{"compound": "α-cristobalite SiO2(101) surface with a single-silanol density of 4.9 nm⁻²", "system": "reaction O-Mn(iPr-amd)* + H2 → O-MnH* + HiPr-amd (co-reactant's ligand exchange; following O-H* + Mn(iPr-amd)2 → O-Mn(iPr-amd)* + HiPr-amd; the grafted Mn is bonded to one O and one OH of the surface; iPr-amd = N,N'-diisopropylacetamidinato), surface cell area 1.63 nm²", "method": "r2SCAN+rVV10", "length of the new Mn-H bond in the product [Å]": 1.69}